DFT results

formula, case, functional, remark, "log10 of the reactive uptake coefficient at 300 °C, excluding site blocking by the layer"
reaction Mo((CH3)3CN)2(N(CH3)2)2* → Mo((CH3)3CN)2(CH3NCH2)(N(CH3)2)* + H* on Mo(321) precovered with 3.0 N(CH3)2 per nm², slab cell with a surface area of 1.67 nm², harmonic transition-state theory on optB88-vdW//rev-vdW-DF2, "the same calculation in rev-vdW-DF2 missed its lab check on clean surfaces' barriers; any barrier to entering the layer is left out; may be too fast, as any rise to the separated fragments isn't counted; further bonds break past the saddle", -16.6